First-principles data

PdCoSb2 [P-3m1]; DFT (LDA); DOS near EF (about ±0.4 eV) 0.651 states/eV per atom